r2SCAN meta-GGA run on La2Ni4AlSi in P-3m1 finished: unscreened Drude plasma frequency ħω_p = 4.40 eV, minimum unscreened plasma energy over polarizations = 2.91 eV, energy of the lowest plasmon mode = 12.67 eV, localized surface plasmon resonance quality factor −ε1/ε2 at 633 nm = 0.28, solar energy absorption of an opaque layer = 41 %, visible light transmission (VLT) through a 10 nm film = 32 %
r2SCAN meta-GGA run on Ta2PtAl in Immm finished: mean net atomic charge of Ta from Bader analysis = 0.54 e, mean net atomic charge of Pt from Bader analysis = -2.29 e, mean net atomic charge of Al from Bader analysis = 1.22 e
r2SCAN+rVV10 run on KYCdCl6 in P-31c finished: elastic shear modulus = 7.4 GPa, modulus of elasticity = 19.7 GPa, Poisson's ratio σ = 0.33, crystallographic density Dx = 2.83 g/cm3, bulk modulus = 16.7 GPa, universal anisotropy index (5G_V/GR + KV/KR − 6) = 2.0
r2SCAN meta-GGA run on Y8MgC4 in C2/m finished: 4d-projected local density of states at the Fermi level per eV per yttrium atom = 0.65, 2p-projected local density of states at the Fermi level per eV per carbon atom = 0.068